crystal & symmetry & method & remark & result \\
\hline
FeTi2O5 & P1 & r2SCAN+U & - & maximum atomic magnetic moment μ_max 3.39 μ_B; saturation magnetic polarisation Js 0.00 T; min(E_non-FM) − EFM -19 meV per magnetic atom \\
MnTeO4 & I4_1md, No. 109 & r2SCAN+U & the magnetic order is undecided & maximum atomic magnetic moment μ_max 3.86 μ_B; saturation magnetic polarisation Js 0.76 T; absolute DOS spin polarization at EF 41 %; min(E_non-FM) − EFM 3.7 meV per magnetic atom \\
Bi2Mn2Se5 & R-3m & DFT-r2SCAN & - & maximum atomic magnetic moment μ_max 4.18 μ_B; saturation magnetic polarisation Js 0.00 T; min(E_non-FM) − EFM -256 meV per magnetic atom \\
Y5Cd4 & I4/mmm, No. 139 & DFT-r2SCAN & the magnetic order is undecided & maximum atomic magnetic moment μ_max 0.34 μ_B; saturation magnetic polarisation Js 0.00 T; absolute DOS spin polarization at EF 0.0 %; min(E_non-FM) − EFM -1 meV per magnetic atom \\